Computed values

## the gas-phase dissociation HfCp2H⁺ → HfCpH⁺ + Cp
ωB97M-V//ωB97X-D3(BJ) results
remark: not checked against measurements
dissociation energy at 0 K: 5.45 eV

## gas-phase dissociation MePO3H2⁺ → CH3PO2OH⁺ (rearranged) + H, parent molecule: methylphosphonic acid
ωB97M-V//ωB97X-D3(BJ) results
remark: not checked against measurements
dissociation energy at 0 K: 2.45 eV

## gas-phase dissociation MoCp(CO)3⁻ → Mo(CO)3 + Cp⁻
ωB97M-V//ωB97X-D3(BJ) results
remark: not checked against measurements; may be wrong, to judge by measurements
dissociation energy at 0 K: 4.59 eV

## gas-phase elimination of atomic hydrogen from AlHBr⁺ yielding AlBr⁺
ωB97M-V//ωB97X-D3(BJ) results
remark: not checked against measurements
dissociation energy at 0 K: 3.24 eV

## gas-phase decomposition of the Al(CF3)2⁻ anion to CF3⁻ and neutral Al(CF3)
ωB97M-V//ωB97X-D3(BJ) results
remark: not checked against measurements
dissociation energy at 0 K: 2.38 eV

## reaction RhF5⁺(g) → RhF4(g) + F⁺(g)
ωB97M-V//ωB97X-D3(BJ) results
remark: not checked against measurements
dissociation energy at 0 K: 5.83 eV

## gas-phase dissociation NiCl2(OH2)⁻ (in loosely held pieces) → NiCl(OH2)⁻ (as loosely held pieces) + Cl
ωB97M-V//ωB97X-D3(BJ) results
remark: not checked against measurements; a ground state's spin is unsure
dissociation energy at 0 K: 5.31 eV

## gas-phase dissociation SiF2(OSiMe3)⁻ → SiF2⁻ + OSiMe3
ωB97M-V//ωB97X-D3(BJ) results
remark: not checked against measurements
dissociation energy at 0 K: 5.51 eV

## gas-phase dissociation iPrCp⁻ → C5H4 (SMILES [C]1C=CC=C1) + iPr⁻, parent molecule: isopropylcyclopentadienyl radical
ωB97M-V//ωB97X-D3(BJ) results
remark: not checked against measurements
dissociation energy at 0 K: 6.36 eV

## gas-phase dissociation BH2(OSiMe3)⁺ → BH2⁺ + OSiMe3
ωB97M-V//ωB97X-D3(BJ) results
remark: not checked against measurements
dissociation energy at 0 K: 5.20 eV

## Cl atom loss from gas-phase TaFCl⁻ to give TaF⁻
ωB97M-V//ωB97X-D3(BJ) results
remark: not checked against measurements; a ground state's spin is unsure
dissociation energy at 0 K: 5.87 eV

## the gas-phase dissociation c-C4H2F4⁻ → C4HF4⁻ (SMILES FC1(F)[C]=CC1(F)F) + H, parent molecule: 3,3,4,4-tetrafluorocyclobutene
ωB97M-V//ωB97X-D3(BJ) results
remark: not checked against measurements
dissociation energy at 0 K: 2.30 eV